MoIrCo5Al (Amm2); MACE-MPA-0 (machine-learned potential); formation energy -0.1 eV/atom
Ru6AgCu (C2/m); SevenNet-0 (machine-learned potential) (remark: doubtful: it relaxed to a cell whose proportions differ from the given one's by over 8%); bulk modulus 224 GPa